DFT results

Formula  Space group  System  Functional  Remark  Result
F⁻ + WF3⁺ ion-pair channel of gas-phase WF4 under electron impact  -  -  r2SCAN-D4//ωB97X-D3(BJ)  not checked against measurements; a ground state's spin is unsure  reaction threshold energy from thermochemistry at 0 K 10.55 eV
amorphous Al2O3 surface bearing 7.2 OH groups per nm²  -  reaction Mo(CO)6 → Mo(CO)5* + CO at a full inhibitor layer of 2,2,6,6-tetramethyl-3,5-heptanedione (enol) (bound by Hthd + OH* → C11H19O2* + H2O; 1.8 per nm²), less one molecule per cell,, in-plane cell area 1.11 nm², pressure of the gas 10 Pa  transition-state theory on optB88-vdW//r2SCAN+rVV10  not checked against measurements; one patch of a glass that a learned potential made; the slab has a lower form; with estimated vibrations  common logarithm of the net per-site reaction rate in s⁻¹ at 150 °C, competition from other reactions ignored -3.8; common logarithm of the net per-site reaction rate in s⁻¹ at 250 °C, competition from other reactions ignored -3.2; common logarithm of the net per-site reaction rate in s⁻¹ at 350 °C, competition from other reactions ignored -2.8
Ti(HF)NF3* → TiNF3* + HF* on N/Ti-terminated TiN(100)  -  -  optB88-vdW//rev-vdW-DF2  the same calculation in rev-vdW-DF2 missed its lab check; freeing the products takes more than this barrier; a reactant or product has no intact minimum  activation energy (E_a) relative to the adsorbed reactant state 0.37 eV
wurtzite zinc oxide  P63mc  bismuth substitutional on zinc, defect charge +1, conc. 1E20 cm-3, w/o free-carrier scattering, directional avg.  HSE06 (partly with r2SCAN force constants) + T-matrix and Boltzmann transport  the same calculation in r2SCAN missed its lab check on dopants that give free carriers; the defect's scattering is probably a little low  lattice thermal conductivity (LTC) at T = 200 K 32.7 W m⁻¹ K⁻¹; lattice thermal conductivity (LTC) at T = 400 K 19.6 W m⁻¹ K⁻¹; lattice thermal conductivity (LTC) at T = 600 K 13.7 W m⁻¹ K⁻¹
bare amorphous InGaZnO4  -  reaction AlMe2* → AlMe* + Me* (further dissociation; following AlMe3 → AlMe2* + Me*; the grafted Al is bonded to two O of the surface), periodic surface cell, 1.16 nm²  HSE06-D3(BJ)//r2SCAN+rVV10  not checked against measurements; one patch of a glass that a learned potential made  reaction energy -0.52 eV
N2 adsorbed on Si-terminated PtSi(011) (axes b < a < c)  -  -  RPBE//rev-vdW-DF2  the same calculation in rev-vdW-DF2 missed its lab check  adsorption energy E_ads (negative = bound) 0.04 eV; formation energy (reference species: NH3(g), H2(g)) 1.65 eV
wurtzite aluminum nitride  P63mc  arsenic substitutional on nitrogen, defects with charge +2 and 2 unpaired electrons, no phonon scattering by free carriers, mean over crystal directions  HSE06 (partly with r2SCAN force constants) + T-matrix and Boltzmann transport  the same calculation in r2SCAN missed its lab check on dopants that give free carriers; the defect's scattering is probably a little low; leaves out scattering by the defect's spin or reorientation; rough, as its electronic state depends on the k-points  defect concentration for a 10% reduction in lattice thermal conductivity at 300 K 1.1e+18 cm^-3; defect concentration for a 50% reduction in lattice thermal conductivity at 300 K 2.1e+19 cm^-3
cubic boron phosphide  -  iron substitutional on boron  r2SCAN with HSE06 band edges  this method missed its lab check  highest stable charge state 1 e; q_min (lowest stable charge state) -1 e
Janus H-MoSTe monolayer (Te-Mo-S, S facing up) on a single WSe2 layer in AbA BaB registry  -  stacking written from the bottom layer up, anion sites capitalized, lattice mismatch fully accommodated by strain  r2SCAN+rVV10  not checked against measurements  vertical separation between the closest atomic planes of neighboring layers 3.443 Å; electrostatic potential difference (vacuum above minus vacuum below) -1459.6 mV; frequency of the shearing vibration between rigid layers 16.7 cm⁻¹; rigid-layer compressional mode frequency 27.2 cm⁻¹; areal density of electrons transferred from the bottom to the top layer -2.73 ×10¹² cm⁻²
the gas-phase dissociative electron attachment e⁻ + SeH → Se⁻ + H  -  -  r2SCAN-D4//ωB97X-D3(BJ)  not checked against measurements  reaction threshold energy from thermochemistry at 0 K 1.20 eV
4H-SiC(0001), with one H on each top Si atom, after adsorbing 2.0 O per nm²  -  0.98 nm² cell  r2SCAN+rVV10  a rebuilt layer, which a real surface needn't reach; from a provisional projection; on the hexagonally stacked one of this polytype's two terraces  mean O-Si ICOHP (added O bonded to 1 H and 1 Si) -8.78 eV; mean O-Si bond order ICOBI (added O bonded to 1 H and 1 Si) 0.78; mean O-H ICOHP (added O bonded to 1 H and 1 Si) -9.25 eV; mean O-H bond order ICOBI (added O bonded to 1 H and 1 Si) 0.79
reaction of the OH⁻ anion with SiH3–GeH3 (model compound for SiGe) that cleaves the Si–Ge linkage in water  -  associative pathway, 3 additional explicit waters, etchant concentration 1 mol/L  LC-ωPBE-D3(BJ)/SMD//B3LYP-D4  this method missed its lab check; ωB97M-V's barriers for Ge and SiGe are far above those from measured etch rates  activation free energy at 25 °C (largest rise from the reactants or any earlier minimum) 58.7 kJ mol⁻¹; base-10 logarithm of the per-bond Eyring rate in s⁻¹ at 25 °C and an etchant concentration of 1 mol L⁻¹ 2.5
solid Ti(C11H21Si2)(C5H4SiMe3)Cl2 (C11H21Si2 has SMILES C[Si](C)(C)c1cc[c-]([Si](C)(C)C)c1, C5H4SiMe3 has SMILES C[Si](C)(C)c1cc[cH-]c1)  -  P21/c molecular crystal with 4 formula units in the primitive unit cell  rev-vdW-DF2  -  ρ_calc 1.294 g/cm³; lattice constant along the unique axis 18.440 Å
amorphous indium-zinc oxide (1:2 In:Zn)  -  O atom (bonded to 1 In and 3 Zn; 4.00 Å from the defect) at interstitial H (charge -1; as a hydroxyl; nearest metals Zn at 2.3 Å, Zn at 2.6 Å, Zn at 2.6 Å, Zn at 2.6 Å and Zn at 2.7 Å)  LAK on r2SCAN geometries  such values missed their lab check; a learned potential made the glass; it may ionize in a larger cell; metals trap two of the electrons, and in HSE06 such forms are almost never as stable as charge +1  ¹⁷O C_Q -1.41 MHz
isolated system of one neutral silver atom and one neutral iodine atom  -  lowest electronic state obtained, classical binary collision, repulsive part of the potential only, energy in the centre-of-mass frame  scalar-relativistic CCSD(T)  not checked against measurements; less sure, as one determinant describes the pair poorly  cross section for momentum transfer at an energy of 300 eV 3.57 Å²
gaseous GaH  -  name: gallium monohydride  ωB97X-D3(BJ)  -  zero-point energy 0.101 eV; harmonic vibrational wavenumber 1636 cm⁻¹
a-Si3N4 slab terminated by NH2 (4.3 nm⁻²) and NH (4.3 nm⁻²)  -  reaction N-H* + SiH(NMe2)3 → N-Si(NMe2)3* + H2 (SiH(NMe2)3 = tris(dimethylamino)silane), in-plane cell area 1.16 nm², pressure of the gas 10 Pa  transition-state theory on HSE06-D3(BJ)//r2SCAN+rVV10  r2SCAN+rVV10 missed its lab check on sticking probabilities; its edge-sharing tetrahedra may be unusually reactive; one patch of a glass that a learned potential made; the adsorbed and transition states count from slightly different forms of the surface; the slab has a lower form; with estimated vibrations  log10(k/s⁻¹) from the adsorbed state at 250 °C -5.5
Ru (0001), bare  -  reaction Ru(tmm)(CO)3 → C7H5O3Ru* + H* (by C-H scission; Ru(tmm)(CO)3 = tricarbonyl(trimethylenemethane)ruthenium) at a full inhibitor layer of methanethiol (bound by MeSH → CH3S* + ½ H2; 6.3 per nm²), in-plane cell area 1.57 nm², pressure of the gas 10 Pa  transition-state theory on r2SCAN+rVV10  not checked against measurements; an unconfirmed saddle; assumes that the H is carried off; the inhibitors move aside, over an unknown barrier; with estimated vibrations  common logarithm of the net per-site reaction rate in s⁻¹ at 150 °C, competition from other reactions ignored -20.2; common logarithm of the net per-site reaction rate in s⁻¹ at 250 °C, competition from other reactions ignored -16.6; common logarithm of the net per-site reaction rate in s⁻¹ at 350 °C, competition from other reactions ignored -14.1
an N dangling bond (backed by three Al) near the interface of Al2O3 on Al0.25Ga0.75N(0001)  -  1.1 Å into the Al0.25Ga0.75N from interface 2, the N face, (000-1), of Al0.25Ga0.75N against Al2O3, total charge 0, reaction: N• + H2 → N-H + H  LC-ωPBE  one path at one site in one model; the H2 is bound to the site; the released atom ends up bonded, not free; a doubtful saddle; no saddle lies above both ends; not checked against measurements  E_TS relative to neutral DB + H2(g) 0.72 eV
the reaction Ru(dmbd)(CO)3* → Ru(CH3C(CH)C(CH2)CH3)(CO)3* + H* on Ru/Si-terminated CsCl-type RuSi(110)  -  dmbd: 2,3-dimethylbutadiene  r2SCAN+rVV10//rev-vdW-DF2  this method puts whole depositions too far uphill  energy change of the surface reaction, each species adsorbed on its own -1.04 eV
hydroxylated m-ZrO2(-111) surface (4.5 bridging OH/nm²)  -  reaction [C4H10O3P]H* + MoCl5 → [C4H10O3P]MoCl4* + HCl at a full inhibitor layer of butylphosphonic acid (bound by BuPO3H2 + OH* → PC4H10O3* + H2O; 4.5 per nm²), less one molecule per cell,, simulation cell cross-section 1.33 nm²  rev-vdW-DF2//r2SCAN+rVV10  not checked against measurements; an unconfirmed saddle; the reference layer relaxed to a lower form  apparent barrier (transition state vs. separated reactants) 0.29 eV; activation energy from the adsorbed state 0.91 eV
amorphous phase of In-Ga-Zn-O with 5:1:6 cation stoichiometry  -  Ga atom (bonded to 4 O at 1.82 to 1.86 Å), non-defective cell, melt-quench realization 3  r2SCAN with semicore states  such values missed their lab check; a learned potential made the glass  ⁷¹Ga C_Q 12.8 MHz
Mo (110), bare  -  reaction [C2H5O]* + HfCl4 → Cl* + [C2H5O]HfCl3 at a full inhibitor layer of ethanol (bound by EtOH → C2H5O* + ½ H2; 5.9 per nm²), in-plane cell area 1.54 nm², pressure of the gas 10 Pa  transition-state theory on optB88-vdW//r2SCAN+rVV10  not checked against measurements; from a constrained structure, not a true saddle; the separated products may be too high; the top may be a constrained point on the way into the layer; with estimated vibrations  common logarithm of the net per-site reaction rate in s⁻¹ at 150 °C, competition from other reactions ignored -6.8; common logarithm of the net per-site reaction rate in s⁻¹ at 250 °C, competition from other reactions ignored -5.5; common logarithm of the net per-site reaction rate in s⁻¹ at 350 °C, competition from other reactions ignored -4.7
diamond-cubic Ge  Fd-3m  interstitial Ru, in the lowest form on its migration path  DFT-PBEsol  the same calculation in r2SCAN missed its lab check  one third of the trace of the isotropic elastic dipole tensor, Tr(P)/3, in the 0 charge state (positive if the defect expands the lattice) 2.7 eV